cubic VWMoMn (space group F4̄3m) was studied in WC, where its calculated gap between filled and empty levels equals 0.000 eV.

Within DFT-PBEsol, trigonal NaLi₂LaP₂(112̄0) (space group P3̄m1) (10.7 Å film) is found to have a calculated band gap of 0.96 eV.

tetragonal LaZn₃Si(100) (space group I4mm) (6.2 Å film) was studied in DFT (r2SCAN), where its mean distance to the nearest neighbour equals 2.604 Å, its distance between the film's outermost nuclei equals 4.537 Å and its shortest distance between two atoms equals 2.396 Å.

Mo on the Cr site in tetragonal Cr₂Pd₉Zn (space group P4/mmm) (1 in 8) was studied in DFT-PBEsol (remark: not the ground state), where its density of states within about 0.4 eV of the Fermi level equals 1.085 states/eV per atom, its spin polarisation near the Fermi level equals 38.24 % and its largest spin moment on one atom equals 2.827 μB.

Within DFT (r2SCAN), monoclinic TaPd₅ (space group P2/m) is found to have a volume of 15.2 Å³/atom.

Within DFT (r2SCAN), hexagonal IrCu₃ (space group P6₃/mmc) is found to have a density of states within about 0.2 eV of the Fermi level of 0.891 states/eV per atom.

tetragonal Ta₂Mo₃(110) (space group P4/mmm) (9.0 Å film) was studied in DFT (r2SCAN), where its work function equals 4.58 eV.

tetragonal Ta₅Sb₄ (space group I4/m) was studied in DFT-PBEsol, where its formation energy equals -0.21 eV/atom.